When one Ar atom in amorphous-phase SnO2 (at one cell's bottleneck, centred 1.53 Å from the nearest atom of the undisturbed glass, closest contact Ar to O 2.51 Å) is calculated with r2SCAN+rVV10 (remark: not checked against measurements; a learned potential made the glass; bonds of the glass change; what the saddle joins is unconfirmed; a lower path may be missing; the top is approximate, as no saddle converged), the overall permeation barrier along the optimal minimum-energy path (MEP) through the glass, referenced to the isolated gas species is 5.36 eV, the migration barrier from the lowest-energy site to the highest saddle point on the most favorable path through the glass is 3.22 eV and the ZPE correction to the permeation barrier is 0.03 eV.
We ran PBE0-D3(BJ) on r2SCAN+rVV10 geometries on one Ne atom in amorphous TiSi2O6 (at one cell's bottleneck, in a ring of 3 Ti, 4 Si and 7 O atoms, centred 2.04 Å from the nearest atom of the undisturbed glass, closest contact Ne to O 2.32 Å) (remark: not checked against measurements; a learned potential made the glass) and found that its overall permeation barrier along the optimal minimum-energy path (MEP) through the glass, referenced to the isolated gas species is 0.48 eV and its migration barrier from the lowest-energy site to the highest saddle point on the most favorable path through the glass is 0.58 eV.
We ran rev-vdW-DF2 on r2SCAN+rVV10 geometries on one Ar atom in amorphous-phase Sc2O3 (remark: not checked against measurements; a learned potential made the glass; in some cells a lower path may be missing, or what the saddle joins is unconfirmed, or the top is approximate, as no saddle converged, or the gas only turns or shifts at the saddle) and found that its activation energy for permeation, from the gas phase to the top of the easiest path through the glass (median of 5 cells) is 4.87 eV and its median diffusion barrier over 5 cells (highest point on the lowest-barrier path through the glass, relative to the lowest-energy site) is 3.13 eV.
We ran r2SCAN+rVV10 on one triplet O2 molecule in amorphous GeSe2 (at one cell's bottleneck, centred 2.12 Å from the nearest atom of the undisturbed glass, closest contact O to Se 2.76 Å) (remark: not checked against measurements; a learned potential made the glass; the search can miss sites where the gas takes an electron or reacts; the top is approximate, as no saddle converged) and found that its overall permeation barrier along the optimal minimum-energy path (MEP) through the glass, referenced to the isolated gas species is 0.61 eV, its migration barrier from the lowest-energy site to the highest saddle point on the most favorable path through the glass is 0.83 eV and its ZPE correction to the permeation barrier is 0.03 eV.
When one Xe atom in amorphous-phase GeS2 (at one cell's bottleneck, centred 2.59 Å from the nearest atom of the undisturbed glass, closest contact Xe to S 3.30 Å) is calculated with rev-vdW-DF2 on r2SCAN+rVV10 geometries (remark: not checked against measurements; a learned potential made the glass; the top is approximate, as no saddle converged), the overall permeation barrier along the optimal minimum-energy path (MEP) through the glass, referenced to the isolated gas species is 0.77 eV and the migration barrier from the lowest-energy site to the highest saddle point on the most favorable path through the glass is 0.76 eV.